DFT results

r²SCAN predicts that As substituting for Si at the coincidence interface of tetragonal WSi2(110) with Ti-terminated TiN(111) (one solute atom per 0.71 nm², matched at 4:9 surface cells, rotated by 0.2°, TiN strained by 1.2% and 0.4%) (remark: not checked against measurements; an idealized interface, with no sites tried inside the TiN; the conductor would break within itself first) has a ΔEFS of a substitutional solute, bulk WSi2 site to WSi2 fracture surface (negative if bound) of -1.31 eV.